Calculated properties

At the HISS level, a sheet of TeAsCl (P63mc) (2 layers) (remark: doubtful) shows an ionisation energy of 7.91 eV.

According to optB88-vdW, the (100) surface of Mg3Rh2Zn4 (C2/m) (8.3 Å film) has a D(E) averaged from about 0.2 eV below to about 0.2 eV above EF of 0.340 states/eV per atom.

According to PBEsol, the (110) facet of Co4 Ni1 Pt1 (Pmm2) (4.1 Å thick) has a mean NN distance of 2.386 angstrom, a distance between the top and bottom atomic planes of the slab of 2.192 angstrom and a minimum nearest-neighbour distance of 2.341 angstrom.

According to HSE06, Pd4 W1 (R-3m) (remark: doubtful: it includes the strain energy of another functional's geometry) has an E_form of -0.03 eV per atom.

At the PET-MAD-S 1.6 (machine-learned potential) level, Al2 As5 Ga1 In2 (C2/m) shows a bulk modulus B of 74 GPa.

At the r2SCAN level, Al3 C9 Ta11 Ti1 (Cm) (far configuration) shows a D(E) averaged from about 0.4 eV below to about 0.4 eV above EF of 0.278 states/eV per atom.

According to HSE06, Cd3 S4 Se2 Zn3 (Cm) has a calculated Eg of 2.09 eV.

At the PBEsol level, As2 Au4 Ba1 (C2/m) shows a min. optical phonon freq. at Γ (imag. as negative) of 26.80 cm^-1.